Calculated properties

According to r2SCAN, silver indium chromium selenide (AgInCr4Se8) (F-43m) has a formation enthalpy of -0.78 eV per atom.
According to PBE, EuPdTl2 (Cmcm) has a magnetic moment per atom of 1.76 Bohr magnetons per atom.
According to PBE, ZrTiCu (Cmcm) has a formation enthalpy of -0.08 eV per atom.
At the r2SCAN level, Na6O(SO3)(SO4) (R3m) shows a magnetic moment per atom of 0.00 Bohr magnetons per atom.